In2ClI (space group Amm2) | rev-vdW-DF2 | longest center-to-vertex distance in the I coordination polyhedron: 3.324 Å